Calculated properties

According to DFT (r2SCAN), Te at the O position (Te_O) in bixbyite diindium trioxide (Ia-3, #206) (net spin moment: 0 μB for charge +6, 1 μB for charge +5, metastable defect configuration for charge +6) (remark: it has rearranged away from the named sites; a lower state was found; one charge is never the lowest (negative U); an unsure charge correction; from an extrapolated curve; such values missed their lab check) has an E_rel (q = +5, from the q = +6 geometry) of 1.48 eV.

At the r²SCAN ΔSCF level, Y at the Al position paired with Ge at the Al position (Y_Al–Ge_Al) in w-aluminium nitride (charge +1, atom: Y with 5 N at 2.14 to 2.90 Å, part of the defect) (remark: such values missed their lab check, which had only other elements) shows an Y 3d core-level binding energy shift relative to substitutional Y on the Al site in charge state 0 of 0.57 eV, an initial-state contribution to the Y 3d core-level shift relative to substitutional Y on the Al site in charge state 0 of 0.57 eV and a final-state contribution to the Y 3d core-level shift relative to Y on the Al site in charge state 0 of 0.00 eV.

According to DFT (r2SCAN), interstitial N paired with B at the Ga position (N_i–B_Ga) in wurtzite gallium mononitride (P63mc, #186) (charge +2, Cs symmetry, local vibrational mode: the 10th highest of 11, in a phonon gap) (remark: its lab check passed, but had no case like this) has a harmonic frequency of 415 cm⁻¹, a mode wavenumber in the harmonic approximation (defect B as B-10 rather than B-11) of 419 cm⁻¹ and a ν̃_harm (¹⁴N → ¹⁵N at an N 1.46 Å from the defect B) of 407 cm⁻¹.

At the DD-PBE0 on HSE06 geometries level, a N substitutional paired with a N substitutional (N_C–N_C) in diamond (carbon) (charge +1, spin 1/2, about D3d symmetry, nucleus: C with 4 C at 1.53 to 1.55 Å, 2.51 Å from the atom with the most spin, mean of 12 alike) shows a ¹³C Fermi contact term a of 4.28 MHz, an anisotropic ¹³C HFC A_aniso (A∥ = A_iso + 2A_aniso) of 0.87 MHz and a Voronoi spin population of the atom of 0.004 electrons.

According to r²SCAN ΔSCF on r²SCAN+rVV10 geometries, a surface Si atom (bonded to 4 Ni and Si, and to S of the adsorbate; level with the adsorbate-free surface's top heavy atom) beside reacted BuSH (split into C4H9S (on Si) and H (on Si)) on NiSi(010) (clean surface, Pnma indexing, b = shortest axis) (at a coverage of 0.89/nm²) (remark: its lab check passed, but had no case like this; the thin slab distorts; the surface is metastable, as it has a lower form; other products may be lower) has an E_B(Si 2p3/2) (E_F = 0, calibrated to one experimental line) of 99.57 eV, a ΔE_B(Si 2p3/2) relative to the substrate line of 0.00 eV, an initial-state contribution to the Si 2p3/2 core-level shift relative to the substrate peak of -0.03 eV and a core-hole screening contribution to the Si 2p3/2 BE shift relative to the substrate signal of 0.03 eV.

At the r²SCAN+rVV10//rev-vdW-DF2 level, adsorbed Al(CH3)F on Al/Ru-terminated RuAl(110) (remark: the same calculation in rev-vdW-DF2 missed its lab check; some starts fell apart, so it may be short-lived; the slab's lower magnetic state isn't used) shows a formation energy (reference phases: Al(s), CH4(g), HF(g), H2(g)) of -2.52 eV.

According to HSE06 on r²SCAN geometries, an O atom (bonded to 2 Ga and 1 Zn; 3.22 Å from the defect) at interstitial H (charge +1; as a hydroxyl; nearest metals Ga at 2.3 Å, Ga at 2.8 Å, Ga at 2.9 Å, Zn at 2.9 Å and Ga at 3.1 Å) in non-crystalline Ga-Zn oxide of metal composition Ga:Zn = 5:1 (remark: such values missed their lab check; a learned potential made the glass) has a ¹⁷O QCC (C_Q) of 6.13 MHz.

According to DFT (r2SCAN), an O atom (bonded to 3 Ga; 3.32 Å from the defect) at interstitial H (charge +1; as a hydroxyl; nearest metals Ga at 2.4 Å, Ga at 2.5 Å, Ga at 2.6 Å, In at 2.8 Å and Ga at 2.8 Å) in non-crystalline In-Ga oxide of metal composition In:Ga = 1:5 (remark: not checked against measurements; a learned potential made the glass; without the cell's charged background, about 0.2 eV higher per unit of positive charge; with the core hole its sign may differ) has a ΔE_B(O 1s, initial state) with respect to the pristine-film O average of 0.98 eV and an O 1s binding energy shift in the initial-state approximation, relative to the same atom without the defect of 0.12 eV.

At the rev-vdW-DF2 level, the band of the O-C stretch of CH3 bonded to O (one mode per cell) at the reacting site before the step OMe* → O* + CH3* (earlier: OMe is adsorbed alone) on clean Mo(110) surface (1.1 nm² surface cell) (remark: such values missed their lab check in r2SCAN+rVV10) shows a harmonic vibrational frequency of 973 cm⁻¹.

According to DFT (r2SCAN), an O vacancy paired with Ta at the Hf position (V_O–Ta_Hf) in ordered Hf0.5Zr0.5O2 (Pc, #7) (ferroelectric orthorhombic phase with alternating (001) planes of Hf and Zr, q = -1, at the O site neighboring 2 Hf at 2.12–2.24 Å and 2 Zr at 2.15–2.26 Å) (remark: such values missed their lab check) has an initial-state O 1s core-level binding-energy shift relative to the perfect crystal (single atom 2.0 Å from the defect center, lower value of the 2 inequivalent sites at that distance) of 0.32 eV, an initial-state O 1s core-level binding energy shift relative to the pristine crystal for an atom 2.0 Å from the defect center (higher value of 2 inequivalent site types at that distance) of 0.48 eV, an O 1s binding energy shift relative to defect-free bulk in the initial-state approximation (single atom 2.2 Å from the defect centre) of 0.03 eV, an O 1s binding energy shift relative to defect-free bulk in the initial-state approximation (single atom 2.6 Å from the defect centre) of -0.06 eV, an O 1s binding energy shift relative to defect-free bulk in the initial-state approximation (single atom 3.1 Å from the defect centre) of -0.13 eV and an initial-state chemical shift of the oxygen 1s binding energy, referenced to the perfect host, for the atom with the 3rd highest value among 3 distinct kinds located 3.2 Å from the centre of the defect of -0.37 eV.

At the optB88-vdW//rev-vdW-DF2 level, the reaction ZrHCpCl2* + H* → ZrCpCl2* + H2* on Al-terminated D023-ZrAl3(110) (remark: this method puts whole depositions too far uphill) shows a surface reaction energy ΔE, each adsorbate in its own cell of 0.70 eV.

According to r²SCAN on HSE06 geometries, Y at the Zr position paired with Al at the Zr position (Y_Zr–Al_Zr) in monoclinic zirconium(IV) oxide (P21/c, #14) (charge -1, spin 1/2, about C1 symmetry, nucleus: Y with 7 O at 2.16 to 2.57 Å, part of the defect, 2.57 Å from the atom with the most spin) (remark: this charge is never the stable one; the isotropic part lacks core polarization) has an isotropic HFCC of ⁸⁹Y of -8.62 MHz and an anisotropic ⁸⁹Y hyperfine parameter b (A∥ = a + 2b) of -2.05 MHz.

At the BEEF-vdW + harmonic transition-state theory on rescaled rev-vdW-DF2 geometries and vibrations level, outward hopping of O atoms at the TiSi(210) surface with Si/Ti termination (axes b < c < a, the most weakly bound atom of an adsorbed layer of 10.3 O atoms/nm² (10 per cell), with the others left on the surface, from its most stable site 2.15 to 4.3 Å deep to that up to 2.15 Å deep) (remark: not checked against measurements) shows a decadic logarithm of the 200 °C rate coefficient in s⁻¹ of 6.6, a decadic logarithm of the 300 °C rate coefficient in s⁻¹ of 7.7 and a decadic logarithm of the 400 °C rate coefficient in s⁻¹ of 8.4.

According to DFT (r2SCAN), an O atom (bonded to 1 Ga and 3 Zn; 3.27 Å from the defect) at interstitial H (charge -1; as a hydroxyl; nearest metals Zn at 2.4 Å, Zn at 2.4 Å, Ga at 2.5 Å, Zn at 2.9 Å and Zn at 3.1 Å) in amorphous Ga-Zn oxide (Ga:Zn = 1:2) (remark: not checked against measurements; a learned potential made the glass; metals trap two of the electrons, and in HSE06 such forms are almost never as stable as charge +1; includes a lasting rearrangement of the glass; without the cell's charged background, about 0.2 eV higher per unit of positive charge; with the core hole its sign may differ) has a ΔE_B(O 1s, initial state) with respect to the pristine-film O average of 0.34 eV and an O 1s binding energy shift in the initial-state approximation, relative to the same atom without the defect of 0.05 eV.

At the rev-vdW-DF2 level, NH2NH adsorbed on Rh(111) precovered with 1.3 (Cp) per nm² (1.57 nm² cell) shows a nearest surface Rh distance from adsorbate N of 2.07 Å, an intramolecular N–H bond length of the adsorbed species of 1.03 Å and an intra-adsorbate N–N bond length of 1.45 Å.

At the r²SCAN with HSE06 band edges level, interstitial Pd in InAl3P4 (P-43m) (an ordered alloy) (remark: a lower state may be missing; such peaks were too low in GaN) shows an emission peak energy for radiative electron capture in charge state +1 of 1.91 eV.

At the ωB97M-V/C-PCM//B3LYP-D4 level, H3O⁺-assisted cleavage of the Sc–N bond by HF in water for the ScCl2(H2O)-NHSc(OH)2(H2O) cluster model of ScN (pathway with the new ligand coordinating to the metal first, 3 additional explicit waters, preformed etchant complex at 1 mol/L) (remark: this method missed its lab check; no saddle was found, so a constrained structure stands in for it; a structure keeps a stray imaginary mode; includes the metal's uptake of water; the metal may hold too few waters; forms with a further bridge, which can be much lower, were left out) shows a ΔG(isolated reactants → transition state 2) for cleavage of the Sc–N bond at 25 °C of -162.7 kJ mol⁻¹.

At the RPBE//r²SCAN+rVV10 level, the reaction Si-N-H* + BCl3 → Si-N-BCl2* + HCl (next cycle's ligand exchange; following N-H* + SiCl4 → N-SiCl3* + HCl and then N-SiCl3* + NH3 → N-SiCl2(NH2)* + HCl and then N-SiCl2(NH2)* + NH3 → N-SiCl(NH2)2* + HCl and then N-SiCl(NH2)2* + NH3 → N-Si(NH2)3* + HCl; the grafted Si is bonded to one NH of the surface) on (0001) surface of β-Si3N4 covered with NH2 (6.0 nm⁻²) and NH (6.0 nm⁻²) (cell area 1.50 nm²) (remark: not checked against measurements) shows a ΔE_ads of the pre-reaction complex (negative when bound) of -0.71 eV, an energy of reaction ΔE_r (reactants and products both separated) of -0.26 eV, a reaction energy from separated reactants to separated products at the most favorable site found of -0.38 eV, a relative energy of the adsorbed product state before desorption (separated reactants = 0) of -0.20 eV and a ΔE_des (gaseous product) of -0.05 eV.

According to CCSD(T)//ωB97X-D3(BJ), the gas-phase ion-pair formation e⁻ + GeEtCl3 → GeEtCl2⁺ + Cl⁻ + e⁻ (remark: not checked against measurements) has a thermodynamic threshold (T = 0 K) of 8.06 eV.

At the DFT (r2SCAN) level, an O atom (bonded to 2 In and 2 Zn; to 2 In and 1 Zn without the defect; 2.75 Å from the defect) at interstitial H (charge -1; as a hydroxyl; nearest metals Zn at 2.4 Å, Zn at 2.4 Å, Zn at 2.4 Å, Zn at 2.4 Å and In at 2.5 Å) in amorphous In-Zn oxide (In:Zn = 1:2) (remark: such values missed their lab check; a learned potential made the glass; it may ionize in a larger cell; metals trap two of the electrons, and in HSE06 such forms are almost never as stable as charge +1) shows a ¹⁷O QCC (C_Q) of 2.39 MHz and a quadrupolar asymmetry of 0.76.

According to HSE06 ΔSCF on r²SCAN+rVV10 geometries, a Cl atom (bonded to 2 Zn of the surface) of reacted BCl3 (split into BCl2 (on O) and Cl (on Zn)) on fluorinated wurtzite ZnO(10-10) with 11.9 F per nm² (at a coverage of 0.75/nm²) (remark: not checked against measurements; the surface is metastable, as it has a lower form; other products may be lower) has a Cl 2p3/2 core-level shift (CLS) from the line of Cl bound to B in gas-phase BCl3 of -1.04 eV.

At the rev-vdW-DF2//r²SCAN+rVV10 level, the ligand transfer F* + HI → I* + HF, which hands I to a top Si atom (originally bonded to 3 O and 1 F) on amorphous SiO2 (4.1 F nm⁻²) (1.45 nm² supercell) (remark: r2SCAN+rVV10 missed its lab check on barriers; one patch of a glass that a learned potential made; the surface is metastable, as it has a lower form) shows an intrinsic activation energy (relative to the adsorbed reactant) of 1.82 eV, a TS energy relative to separated reactants of 1.62 eV, a reverse barrier from the adsorbed products of 1.03 eV and an overall barrier including desorption (largest rise from any state to a later one) of 1.82 eV.

According to binary-encounter-Bethe (BEB) theory on G0W0 levels//ωB97X-D3(BJ), gaseous Sb(OEt) (name: ethoxoantimony) (remark: not checked against measurements) has an ionization rate constant K_iz for Maxwellian electrons at T_e = 2 eV of 7.1e-16 m³/s, an ionization rate constant K_iz for Maxwellian electrons at T_e = 3 eV of 4.3e-15 m³/s, an ionization rate constant K_iz for Maxwellian electrons at T_e = 5 eV of 2.2e-14 m³/s and an ionization rate constant K_iz for Maxwellian electrons at T_e = 10 eV of 9.9e-14 m³/s.

According to DFT (r2SCAN), diffusion of the interstitial F along the (131) twin boundary in C54 TiSi2 (with a the shortest axis and c the longest) (remark: not checked against measurements) has an energy barrier to migration along [10-1] of 1.07 eV and an in-plane diffusion barrier normal to [10-1] of 1.28 eV.

At the harmonic transition-state theory on optB88-vdW//rev-vdW-DF2 level, the reaction Al(N(CH3)2)(dmap)* → Al(dmap)* + N(CH3)2* on Al-terminated NiAl(100) (dmap: 1-dimethylamino-2-propoxide) (remark: the same calculation in rev-vdW-DF2 missed its lab check on barriers) shows a lg(k_fwd/s⁻¹) at 200 °C of 6.4, a lg(k_fwd/s⁻¹) at 300 °C of 7.7, a lg(k_fwd/s⁻¹) at 400 °C of 8.6 and a log₁₀(k_−1/s⁻¹), reverse step, per site with θ = 1 for each reacting adsorbate, T = 300 °C of 6.1.

According to BEEF-vdW on rev-vdW-DF2 geometries, an ordered monolayer of the amine C6H7N (R-NH2 → RNH2*, R = phenyl) on bare Au(111) (remark: this kind of calculation missed its lab check; without the herringbone reconstruction; at one density or more, no molecule is bonded to the surface; at one density or more, not every molecule is bonded to the surface) has a coverage Γ of lowest E per molecule (tested at 3.43, 3.92 and 4.58) of 3.92 molecules/nm².

According to LAK ΔSCF on r²SCAN geometries, a Zn atom (with a share of the trapped electrons; neighbours O at 1.96 and 2.06 Å; H at 2.23 Å; nearest metal Ga at 2.41 Å; 1.56 Å from the defect) at an O vacancy holding one H (charge -1; as H on metal; the missing O was bonded to 2 Ga and 1 Zn; nearest metals Zn at 1.6 Å, Ga at 1.7 Å, Ga at 1.9 Å, Ga at 3.2 Å and Ga at 3.2 Å) in amorphous indium gallium zinc oxide with an atomic ratio of In:Ga:Zn = 1:4:1 (remark: not checked against measurements; a learned potential made the glass; metals trap two of the electrons, and in HSE06 such forms are almost never as stable as charge +1; without the cell's charged background, about 0.2 eV higher per unit of positive charge) has a ΔE_B(Zn 2p) with respect to the pristine-film Zn average of 0.38 eV.

At the PBEsol on rescaled r²SCAN geometries level, a free-standing (110) slab, 0.62 nm thick, of cubic ScAl2 (Fd-3m, #227) (5 atomic layers thick, Al-terminated top and bottom, current in the [1-10] direction at 300 K) (remark: not checked against measurements; functionals differ widely on its moments) shows a width-normalised Sharvin conductance G_Sh/W of 4.99 G₀/nm, a conductance per unit cross-section in the ballistic limit of 0.622 ×10¹⁵ S/m², a per-area ballistic conductance ratio (G/A)/(G/A)_bulk of 1.14 and a ratio of electrical conductivity to that of the bulk for a common constant relaxation time of 1.08.

At the DFT (r2SCAN) level, a Ga atom (bonded to 4 O; 2.79 Å from the defect) at interstitial H (charge +1; as a hydroxyl; nearest metals Ga at 2.4 Å, Zn at 2.5 Å, Ga at 2.8 Å, Zn at 2.9 Å and Ga at 3.1 Å) in amorphous indium gallium zinc oxide with an atomic ratio of In:Ga:Zn = 3:2:1 (remark: such values missed their lab check; a learned potential made the glass; the sign means little, as η is near 1) shows a ⁷¹Ga quadrupolar coupling constant C_Q of -8.3 MHz and a quadrupolar asymmetry of 0.96.

At the transition-state theory on rev-vdW-DF2//r²SCAN+rVV10 level, the reaction O-H* + InMe3 → O-InMe2* + CH4 (first ligand exchange) on OH-terminated 4H-SiC(0001) with one OH per surface Si (cell area 0.98 nm²) (remark: r2SCAN+rVV10 missed its lab check on barriers; on the hexagonally stacked one of this polytype's two terraces) shows a log10(r/s⁻¹) per free site from the gas at 1 Torr and 100 °C of -0.2, a log10(r/s⁻¹) per free site from the gas at 1 Torr and 200 °C of -0.3, a log10(r/s⁻¹) per free site from the gas at 1 Torr and 300 °C of -0.3, a log10(r/s⁻¹) per free site from the gas at 1 Torr and 400 °C of -0.3, a base-10 logarithm of the forward reaction rate constant (s⁻¹) from the adsorbed complex at 100 °C of 6.4 and a base-10 logarithm of the forward reaction rate constant (s⁻¹) from the adsorbed complex at 200 °C of 7.7.

At the r²SCAN+rVV10 level, a surface O atom (bonded to Pt, and to Ru of the adsorbate; 0.9 Å above the adsorbate-free surface's top heavy atom) beside the adsorbed product of the step RuCp2 → Ru(C5H5)* + C5H5* on Pt(111)-(2×2)-O (θ = 1/4, fcc sites) (at a coverage of 0.94/nm²) (remark: the program warned about the relaxation's electronic state; the product may have lower forms) shows an O–Pt bond length of 1.98 Å and an O–Ru bond length to the adsorbate of 1.80 Å.

According to r²SCAN with a full core hole, an O atom (neighbours Zn at 1.99 Å (which has 4 O), In at 2.03 Å (4 O), In at 2.09 Å (6 O)) in amorphous InGaZnO4 (cooled at 270 K/ps) (defect-free, quenched sample 7, 1 eV broadening, energy scale calibrated to ZnO's measured peak) (remark: not checked against measurements; a learned potential made the glass) has an O K-edge σ_abs at peak 1 of 3 of 0.73 Mb, an absolute height of the 2nd of 3 peaks in the oxygen K-edge absorption spectrum of 0.99 Mb and an oxygen K-edge X-ray absorption cross section at peak 3 of 3 of 0.76 Mb.